Pt₂PdY (No. 123), (100) surface plane, outermost layer YPt, subsurface PdPt; DFT (r2SCAN); work function Φ 3.83 eV
Bi₁₂Ge₀.₃₃₃Sn₀.₆₆₇O₂₀ (No. 197), substitutionally disordered alloy; DFT (r2SCAN); average first-neighbour Ge–O interatomic distance 1.77 Å; average first-neighbour Sn–O interatomic distance 1.96 Å
Ga₀.₉₃₃P₀.₀₆₇N (No. 186), substitutionally disordered alloy; DFT (r2SCAN) (remark: The cell didn't keep the structure that is given, since its atoms moved up to 0.9 Å from their sites, so its values are those of a distorted form; The semilocal gap was 1.04 eV narrower at other k-points than at the end members' valleys, so the gap is too wide by about that); average Ga–N bond length 1.96 Å; average P–N bond length 1.90 Å
α-Al2O3 (R-3c), Hf on Al's site next to La on Al's site; DFT (r2SCAN) (remark: Hf_Al–La_Al(+3) may not be converged); E_bind for Hf_Al⁺ + La_Al²⁺ -> (Hf_Al–La_Al)³⁺ (energy released on pairing) -0.31 eV
Ta₃GdO₉ (No. 11), (102̄) surface plane, outermost layer 2 O, subsurface 2 O and O; DFT (r2SCAN); displacement of surface oxygen atoms away from the middle of the slab -0.07 Å
matlockite-type BaClF (P4/nmm), (100) surface, ending in BaClF over BaClF, from the bulk band edges; DFT (r2SCAN); E_vac − E_CBM 0.49 eV
ordered HgSe₀.₅S₀.₅ (No. 122), (101) surface plane, outermost layer half a layer of Hg, subsurface Se; r²SCAN+rVV10; scalar surface stress ½ Tr f (positive if tensile) 0.1 N/m
CeLi₂P₂ (No. 164), (101̄2) surface plane, outermost layer P, subsurface Li; DFT (r2SCAN); displacement of surface phosphorus atoms away from the middle of the slab -0.08 Å